DFT results

When CH₂ on the 2×1 reconstructed Si(100) surface terminated by one H per dimer atom (coverage 0.85 per nm², reacted: CH3 (with H from the surface, on Si)) is calculated with rev-vdW-DF2//r2SCAN+rVV10 (remark: not checked against measurements; other products may be lower), the reactive adsorption energy from the gas (negative if exothermic) is -4.94 eV.